{"compound": "Mo8Ti", "space_group": "I4/mmm", "system": "neutral point defect Ti_Mo (next to 6 Mo and 2 Ti), 27 atoms/cell", "method": "r²SCAN", "mean outward displacement of first-shell atoms from the defect site [angstrom]": 0.021, "maximum host-atom displacement Δr_max [angstrom]": 0.030}